DFT results

At the GW (G₀W₀@PBE) level, HfTiO4 (space group Pc, No. 7) (on the lattice of HfZrO4) shows a computed smallest direct gap of 4.558 eV. At the DFT (PBEsol) level, Ta2W3MoN6 (space group Amm2, No. 38) (+1.5% uniaxial strain along [010]) shows a D(E) averaged from about 0.4 eV below to about 0.4 eV above E_F of 0.456 states/eV per atom. At the DFT (r2SCAN) level, MoRu3 (space group P3m1) (+2% uniaxial strain along [0001]) shows a lattice parameter along the a axis of 2.716 Å, a unit cell dimension c of 35.70 Å, a density ρ of 11.63 g/cm3, a ⟨d_NN⟩ of 2.686 Å, a shortest Mo nearest-neighbour distance of 2.716 Å and a distance from molybdenum to the furthest atom in its first coordination sphere of 3.002 Å. At the DFT (PBEsol) level, Co2SiGe (space group Pmc21, No. 26) shows an E_form of -0.38 eV atom⁻¹.